gaseous benzotriazole by binary-encounter-Bethe (BEB) theory on Hartree-Fock orbitals with an ωB97M-V threshold (remark: not checked against measurements) -> electron-impact ionisation rate coefficient for Maxwellian electrons at kT = 2 eV 4.9e-16 m³/s, electron-impact ionisation rate coefficient for Maxwellian electrons at kT = 3 eV 3.5e-15 m³/s, electron-impact ionisation rate coefficient for Maxwellian electrons at kT = 5 eV 2.1e-14 m³/s, electron-impact ionisation rate coefficient for Maxwellian electrons at kT = 10 eV 1.1e-13 m³/s
gaseous InEtCl, name: chloro(ethyl)indium by binary-encounter-Bethe (BEB) theory on Hartree-Fock orbitals with an ωB97M-V threshold (remark: not checked against measurements) -> electron-impact ionisation rate coefficient for Maxwellian electrons at kT = 2 eV 5.6e-16 m³/s, electron-impact ionisation rate coefficient for Maxwellian electrons at kT = 3 eV 3.7e-15 m³/s, electron-impact ionisation rate coefficient for Maxwellian electrons at kT = 5 eV 2.1e-14 m³/s, electron-impact ionisation rate coefficient for Maxwellian electrons at kT = 10 eV 9.7e-14 m³/s
gaseous TaCl4(OtBu), name: (tert-butoxo)tetrachlorotantalum by binary-encounter-Bethe (BEB) theory on Hartree-Fock orbitals with an ωB97M-V threshold (remark: not checked against measurements; its ionization threshold is unsure; Hartree-Fock's electronic state may differ from DFT's) -> electron-impact ionisation rate coefficient for Maxwellian electrons at kT = 2 eV 3.1e-16 m³/s, electron-impact ionisation rate coefficient for Maxwellian electrons at kT = 3 eV 3.4e-15 m³/s, electron-impact ionisation rate coefficient for Maxwellian electrons at kT = 5 eV 2.8e-14 m³/s, electron-impact ionisation rate coefficient for Maxwellian electrons at kT = 10 eV 1.6e-13 m³/s
gaseous MoCl(OMe), name: chloro(methoxo)molybdenum by binary-encounter-Bethe (BEB) theory on Hartree-Fock orbitals with an ωB97M-V threshold (remark: not checked against measurements; Hartree-Fock's electronic state may differ from DFT's) -> electron-impact ionisation rate coefficient for Maxwellian electrons at kT = 2 eV 4.1e-16 m³/s, electron-impact ionisation rate coefficient for Maxwellian electrons at kT = 3 eV 2.9e-15 m³/s, electron-impact ionisation rate coefficient for Maxwellian electrons at kT = 5 eV 1.8e-14 m³/s, electron-impact ionisation rate coefficient for Maxwellian electrons at kT = 10 eV 8.7e-14 m³/s
gaseous CH3I, name: iodomethane by binary-encounter-Bethe (BEB) theory on Hartree-Fock orbitals with an ωB97M-V threshold (remark: not checked against measurements) -> electron-impact ionisation rate coefficient for Maxwellian electrons at kT = 2 eV 5.4e-16 m³/s, electron-impact ionisation rate coefficient for Maxwellian electrons at kT = 3 eV 3.5e-15 m³/s, electron-impact ionisation rate coefficient for Maxwellian electrons at kT = 5 eV 1.8e-14 m³/s, electron-impact ionisation rate coefficient for Maxwellian electrons at kT = 10 eV 7.7e-14 m³/s
gaseous GaH2(OSiMe3), name: dihydrido(trimethylsiloxo)gallium by binary-encounter-Bethe (BEB) theory on Hartree-Fock orbitals with an ωB97M-V threshold (remark: not checked against measurements) -> electron-impact ionisation rate coefficient for Maxwellian electrons at kT = 2 eV 3.4e-16 m³/s, electron-impact ionisation rate coefficient for Maxwellian electrons at kT = 3 eV 2.9e-15 m³/s, electron-impact ionisation rate coefficient for Maxwellian electrons at kT = 5 eV 2e-14 m³/s, electron-impact ionisation rate coefficient for Maxwellian electrons at kT = 10 eV 1.1e-13 m³/s
gaseous GeMe3(OCH2CF3), name: trimethyl(2,2,2-trifluoroethoxy)germane by binary-encounter-Bethe (BEB) theory on Hartree-Fock orbitals with an ωB97M-V threshold (remark: not checked against measurements) -> electron-impact ionisation rate coefficient for Maxwellian electrons at kT = 2 eV 2.2e-16 m³/s, electron-impact ionisation rate coefficient for Maxwellian electrons at kT = 3 eV 2.1e-15 m³/s, electron-impact ionisation rate coefficient for Maxwellian electrons at kT = 5 eV 1.7e-14 m³/s, electron-impact ionisation rate coefficient for Maxwellian electrons at kT = 10 eV 1e-13 m³/s
gaseous AlH2(NHtBu), name: (tert-butylamido)dihydridoaluminium by binary-encounter-Bethe (BEB) theory on Hartree-Fock orbitals with an ωB97M-V threshold (remark: not checked against measurements) -> electron-impact ionisation rate coefficient for Maxwellian electrons at kT = 2 eV 3.8e-16 m³/s, electron-impact ionisation rate coefficient for Maxwellian electrons at kT = 3 eV 3.1e-15 m³/s, electron-impact ionisation rate coefficient for Maxwellian electrons at kT = 5 eV 2.1e-14 m³/s, electron-impact ionisation rate coefficient for Maxwellian electrons at kT = 10 eV 1.1e-13 m³/s
gaseous C6H6, name: benzene by binary-encounter-Bethe (BEB) theory on Hartree-Fock orbitals with an ωB97M-V threshold (remark: not checked against measurements) -> electron-impact ionisation rate coefficient for Maxwellian electrons at kT = 2 eV 4.4e-16 m³/s, electron-impact ionisation rate coefficient for Maxwellian electrons at kT = 3 eV 3.1e-15 m³/s, electron-impact ionisation rate coefficient for Maxwellian electrons at kT = 5 eV 1.8e-14 m³/s, electron-impact ionisation rate coefficient for Maxwellian electrons at kT = 10 eV 8.9e-14 m³/s
gaseous Sn(OH)4, name: tetrahydroxotin by binary-encounter-Bethe (BEB) theory on Hartree-Fock orbitals with an ωB97M-V threshold (remark: not checked against measurements) -> electron-impact ionisation rate coefficient for Maxwellian electrons at kT = 2 eV 6.5e-17 m³/s, electron-impact ionisation rate coefficient for Maxwellian electrons at kT = 3 eV 8.2e-16 m³/s, electron-impact ionisation rate coefficient for Maxwellian electrons at kT = 5 eV 7.5e-15 m³/s, electron-impact ionisation rate coefficient for Maxwellian electrons at kT = 10 eV 5.1e-14 m³/s
gaseous MoF5(NHMe), name: pentafluoro(methylamido)molybdenum by binary-encounter-Bethe (BEB) theory on Hartree-Fock orbitals with an ωB97M-V threshold (remark: not checked against measurements; Hartree-Fock's electronic state may differ from DFT's) -> electron-impact ionisation rate coefficient for Maxwellian electrons at kT = 2 eV 6.1e-17 m³/s, electron-impact ionisation rate coefficient for Maxwellian electrons at kT = 3 eV 6.7e-16 m³/s, electron-impact ionisation rate coefficient for Maxwellian electrons at kT = 5 eV 6.4e-15 m³/s, electron-impact ionisation rate coefficient for Maxwellian electrons at kT = 10 eV 5e-14 m³/s
gaseous Mo(CO)2(NO), name: dicarbonyl(nitrosyl)molybdenum by binary-encounter-Bethe (BEB) theory on Hartree-Fock orbitals with an ωB97M-V threshold (remark: not checked against measurements; its ionization threshold is unsure; Hartree-Fock's electronic state may differ from DFT's) -> electron-impact ionisation rate coefficient for Maxwellian electrons at kT = 2 eV 6.6e-16 m³/s, electron-impact ionisation rate coefficient for Maxwellian electrons at kT = 3 eV 3.7e-15 m³/s, electron-impact ionisation rate coefficient for Maxwellian electrons at kT = 5 eV 1.9e-14 m³/s, electron-impact ionisation rate coefficient for Maxwellian electrons at kT = 10 eV 8.8e-14 m³/s
gaseous PH2(OiPr), name: isopropoxyphosphine by binary-encounter-Bethe (BEB) theory on Hartree-Fock orbitals with an ωB97M-V threshold (remark: not checked against measurements) -> electron-impact ionisation rate coefficient for Maxwellian electrons at kT = 2 eV 2.5e-16 m³/s, electron-impact ionisation rate coefficient for Maxwellian electrons at kT = 3 eV 2.2e-15 m³/s, electron-impact ionisation rate coefficient for Maxwellian electrons at kT = 5 eV 1.5e-14 m³/s, electron-impact ionisation rate coefficient for Maxwellian electrons at kT = 10 eV 8.4e-14 m³/s
gaseous Ru(chd), name: (1,3-cyclohexadiene)ruthenium by binary-encounter-Bethe (BEB) theory on Hartree-Fock orbitals with an ωB97M-V threshold (remark: not checked against measurements; Hartree-Fock's electronic state may differ from DFT's) -> electron-impact ionisation rate coefficient for Maxwellian electrons at kT = 2 eV 2e-15 m³/s, electron-impact ionisation rate coefficient for Maxwellian electrons at kT = 3 eV 1e-14 m³/s, electron-impact ionisation rate coefficient for Maxwellian electrons at kT = 5 eV 4.5e-14 m³/s, electron-impact ionisation rate coefficient for Maxwellian electrons at kT = 10 eV 1.9e-13 m³/s
gaseous BCl2(acac), name: (acetylacetonato)dichloroborane by binary-encounter-Bethe (BEB) theory on Hartree-Fock orbitals with an ωB97M-V threshold (remark: not checked against measurements) -> electron-impact ionisation rate coefficient for Maxwellian electrons at kT = 2 eV 3.6e-16 m³/s, electron-impact ionisation rate coefficient for Maxwellian electrons at kT = 3 eV 3.3e-15 m³/s, electron-impact ionisation rate coefficient for Maxwellian electrons at kT = 5 eV 2.3e-14 m³/s, electron-impact ionisation rate coefficient for Maxwellian electrons at kT = 10 eV 1.3e-13 m³/s
gaseous PEt3, name: triethylphosphine by binary-encounter-Bethe (BEB) theory on Hartree-Fock orbitals with an ωB97M-V threshold (remark: not checked against measurements) -> electron-impact ionisation rate coefficient for Maxwellian electrons at kT = 2 eV 6.6e-16 m³/s, electron-impact ionisation rate coefficient for Maxwellian electrons at kT = 3 eV 4.5e-15 m³/s, electron-impact ionisation rate coefficient for Maxwellian electrons at kT = 5 eV 2.7e-14 m³/s, electron-impact ionisation rate coefficient for Maxwellian electrons at kT = 10 eV 1.4e-13 m³/s
gaseous Ga(iPr)3, name: triisopropylgallium by binary-encounter-Bethe (BEB) theory on Hartree-Fock orbitals with an ωB97M-V threshold (remark: not checked against measurements) -> electron-impact ionisation rate coefficient for Maxwellian electrons at kT = 2 eV 8.5e-16 m³/s, electron-impact ionisation rate coefficient for Maxwellian electrons at kT = 3 eV 5.9e-15 m³/s, electron-impact ionisation rate coefficient for Maxwellian electrons at kT = 5 eV 3.6e-14 m³/s, electron-impact ionisation rate coefficient for Maxwellian electrons at kT = 10 eV 1.9e-13 m³/s
gaseous BrCN, name: cyanogen bromide by binary-encounter-Bethe (BEB) theory on Hartree-Fock orbitals with an ωB97M-V threshold (remark: not checked against measurements) -> electron-impact ionisation rate coefficient for Maxwellian electrons at kT = 2 eV 8.9e-17 m³/s, electron-impact ionisation rate coefficient for Maxwellian electrons at kT = 3 eV 9.2e-16 m³/s, electron-impact ionisation rate coefficient for Maxwellian electrons at kT = 5 eV 7.1e-15 m³/s, electron-impact ionisation rate coefficient for Maxwellian electrons at kT = 10 eV 4.1e-14 m³/s
gaseous NbH4, name: niobium tetrahydride by binary-encounter-Bethe (BEB) theory on Hartree-Fock orbitals with an ωB97M-V threshold (remark: not checked against measurements; Hartree-Fock's electronic state may differ from DFT's) -> electron-impact ionisation rate coefficient for Maxwellian electrons at kT = 2 eV 2.5e-16 m³/s, electron-impact ionisation rate coefficient for Maxwellian electrons at kT = 3 eV 2e-15 m³/s, electron-impact ionisation rate coefficient for Maxwellian electrons at kT = 5 eV 1.2e-14 m³/s, electron-impact ionisation rate coefficient for Maxwellian electrons at kT = 10 eV 5.7e-14 m³/s
gaseous MoSF4, name: tetrafluorosulfidomolybdenum by binary-encounter-Bethe (BEB) theory on Hartree-Fock orbitals with an ωB97M-V threshold (remark: not checked against measurements; Hartree-Fock's electronic state may differ from DFT's) -> electron-impact ionisation rate coefficient for Maxwellian electrons at kT = 2 eV 7.3e-17 m³/s, electron-impact ionisation rate coefficient for Maxwellian electrons at kT = 3 eV 8.1e-16 m³/s, electron-impact ionisation rate coefficient for Maxwellian electrons at kT = 5 eV 7e-15 m³/s, electron-impact ionisation rate coefficient for Maxwellian electrons at kT = 10 eV 4.7e-14 m³/s
gaseous GeClBr3, name: tribromochlorogermane by binary-encounter-Bethe (BEB) theory on Hartree-Fock orbitals with an ωB97M-V threshold (remark: not checked against measurements) -> electron-impact ionisation rate coefficient for Maxwellian electrons at kT = 2 eV 3.1e-16 m³/s, electron-impact ionisation rate coefficient for Maxwellian electrons at kT = 3 eV 3.1e-15 m³/s, electron-impact ionisation rate coefficient for Maxwellian electrons at kT = 5 eV 2.3e-14 m³/s, electron-impact ionisation rate coefficient for Maxwellian electrons at kT = 10 eV 1.2e-13 m³/s
gaseous Si(OEt), name: ethoxosilicon by binary-encounter-Bethe (BEB) theory on Hartree-Fock orbitals with an ωB97M-V threshold (remark: not checked against measurements) -> electron-impact ionisation rate coefficient for Maxwellian electrons at kT = 2 eV 1.1e-15 m³/s, electron-impact ionisation rate coefficient for Maxwellian electrons at kT = 3 eV 5e-15 m³/s, electron-impact ionisation rate coefficient for Maxwellian electrons at kT = 5 eV 2.1e-14 m³/s, electron-impact ionisation rate coefficient for Maxwellian electrons at kT = 10 eV 8.5e-14 m³/s
gaseous CH2NMe2, name: dimethylaminomethyl radical by binary-encounter-Bethe (BEB) theory on Hartree-Fock orbitals with an ωB97M-V threshold (remark: not checked against measurements) -> electron-impact ionisation rate coefficient for Maxwellian electrons at kT = 2 eV 7.2e-16 m³/s, electron-impact ionisation rate coefficient for Maxwellian electrons at kT = 3 eV 3.4e-15 m³/s, electron-impact ionisation rate coefficient for Maxwellian electrons at kT = 5 eV 1.6e-14 m³/s, electron-impact ionisation rate coefficient for Maxwellian electrons at kT = 10 eV 7.3e-14 m³/s
gaseous Ru(iPrCp)2, name: bis(isopropylcyclopentadienyl)ruthenium by binary-encounter-Bethe (BEB) theory on Hartree-Fock orbitals with an ωB97M-V threshold (remark: not checked against measurements; Hartree-Fock's electronic state may differ from DFT's) -> electron-impact ionisation rate coefficient for Maxwellian electrons at kT = 2 eV 2.5e-15 m³/s, electron-impact ionisation rate coefficient for Maxwellian electrons at kT = 3 eV 1.4e-14 m³/s, electron-impact ionisation rate coefficient for Maxwellian electrons at kT = 5 eV 6.9e-14 m³/s, electron-impact ionisation rate coefficient for Maxwellian electrons at kT = 10 eV 3.2e-13 m³/s
gaseous Rh(MeCp), name: (methylcyclopentadienyl)rhodium by binary-encounter-Bethe (BEB) theory on Hartree-Fock orbitals with an ωB97M-V threshold (remark: not checked against measurements; Hartree-Fock's electronic state may differ from DFT's) -> electron-impact ionisation rate coefficient for Maxwellian electrons at kT = 2 eV 1.5e-15 m³/s, electron-impact ionisation rate coefficient for Maxwellian electrons at kT = 3 eV 7.8e-15 m³/s, electron-impact ionisation rate coefficient for Maxwellian electrons at kT = 5 eV 3.7e-14 m³/s, electron-impact ionisation rate coefficient for Maxwellian electrons at kT = 10 eV 1.6e-13 m³/s
gaseous [MgBr2]2, name: magnesium dibromide dimer by binary-encounter-Bethe (BEB) theory on Hartree-Fock orbitals with an ωB97M-V threshold (remark: not checked against measurements) -> electron-impact ionisation rate coefficient for Maxwellian electrons at kT = 2 eV 6.7e-16 m³/s, electron-impact ionisation rate coefficient for Maxwellian electrons at kT = 3 eV 5.6e-15 m³/s, electron-impact ionisation rate coefficient for Maxwellian electrons at kT = 5 eV 3.5e-14 m³/s, electron-impact ionisation rate coefficient for Maxwellian electrons at kT = 10 eV 1.7e-13 m³/s
gaseous GaHBr, name: bromohydridogallium by binary-encounter-Bethe (BEB) theory on Hartree-Fock orbitals with an ωB97M-V threshold (remark: not checked against measurements) -> electron-impact ionisation rate coefficient for Maxwellian electrons at kT = 2 eV 3.7e-16 m³/s, electron-impact ionisation rate coefficient for Maxwellian electrons at kT = 3 eV 2.6e-15 m³/s, electron-impact ionisation rate coefficient for Maxwellian electrons at kT = 5 eV 1.5e-14 m³/s, electron-impact ionisation rate coefficient for Maxwellian electrons at kT = 10 eV 6.6e-14 m³/s
gaseous MoBr2(CO)2, name: dibromodicarbonylmolybdenum by binary-encounter-Bethe (BEB) theory on Hartree-Fock orbitals with an ωB97M-V threshold (remark: not checked against measurements; Hartree-Fock's electronic state may differ from DFT's) -> electron-impact ionisation rate coefficient for Maxwellian electrons at kT = 2 eV 4.8e-16 m³/s, electron-impact ionisation rate coefficient for Maxwellian electrons at kT = 3 eV 3.8e-15 m³/s, electron-impact ionisation rate coefficient for Maxwellian electrons at kT = 5 eV 2.4e-14 m³/s, electron-impact ionisation rate coefficient for Maxwellian electrons at kT = 10 eV 1.2e-13 m³/s
gaseous VCp2, name: bis(cyclopentadienyl)vanadium by binary-encounter-Bethe (BEB) theory on Hartree-Fock orbitals with an ωB97M-V threshold (remark: not checked against measurements; Hartree-Fock's electronic state may differ from DFT's) -> electron-impact ionisation rate coefficient for Maxwellian electrons at kT = 2 eV 1.9e-15 m³/s, electron-impact ionisation rate coefficient for Maxwellian electrons at kT = 3 eV 1e-14 m³/s, electron-impact ionisation rate coefficient for Maxwellian electrons at kT = 5 eV 4.7e-14 m³/s, electron-impact ionisation rate coefficient for Maxwellian electrons at kT = 10 eV 2e-13 m³/s
gaseous VF5, name: vanadium pentafluoride by binary-encounter-Bethe (BEB) theory on Hartree-Fock orbitals with an ωB97M-V threshold (remark: not checked against measurements; its ionization threshold is unsure; Hartree-Fock's electronic state may differ from DFT's) -> electron-impact ionisation rate coefficient for Maxwellian electrons at kT = 2 eV 9.8e-18 m³/s, electron-impact ionisation rate coefficient for Maxwellian electrons at kT = 3 eV 1.9e-16 m³/s, electron-impact ionisation rate coefficient for Maxwellian electrons at kT = 5 eV 2.6e-15 m³/s, electron-impact ionisation rate coefficient for Maxwellian electrons at kT = 10 eV 2.5e-14 m³/s
gaseous MoCp(CO)2(NO), name: dicarbonyl(cyclopentadienyl)(nitrosyl)molybdenum by binary-encounter-Bethe (BEB) theory on Hartree-Fock orbitals with an ωB97M-V threshold (remark: not checked against measurements; its ionization threshold is unsure; Hartree-Fock's electronic state may differ from DFT's) -> electron-impact ionisation rate coefficient for Maxwellian electrons at kT = 2 eV 1.2e-15 m³/s, electron-impact ionisation rate coefficient for Maxwellian electrons at kT = 3 eV 6.8e-15 m³/s, electron-impact ionisation rate coefficient for Maxwellian electrons at kT = 5 eV 3.5e-14 m³/s, electron-impact ionisation rate coefficient for Maxwellian electrons at kT = 10 eV 1.6e-13 m³/s
gaseous SeH(SiH3), name: hydrido(silyl)selenium by binary-encounter-Bethe (BEB) theory on Hartree-Fock orbitals with an ωB97M-V threshold (remark: not checked against measurements) -> electron-impact ionisation rate coefficient for Maxwellian electrons at kT = 2 eV 3.5e-16 m³/s, electron-impact ionisation rate coefficient for Maxwellian electrons at kT = 3 eV 2.6e-15 m³/s, electron-impact ionisation rate coefficient for Maxwellian electrons at kT = 5 eV 1.6e-14 m³/s, electron-impact ionisation rate coefficient for Maxwellian electrons at kT = 10 eV 7.4e-14 m³/s